Simulation summary

[PBEsol on HSE06 geometries] alpha-quartz SiO2 (P3221), N on O's site next to interstitial Cu, charge +1, spin 1/2, about C1 symmetry, nucleus: Cu with 1 N at 1.82 Å and 3 O at 1.93 to 2.31 Å, part of the defect and with the most spin (remark: not checked against measurements): copper-63 quadrupolar coupling constant = -45.4 MHz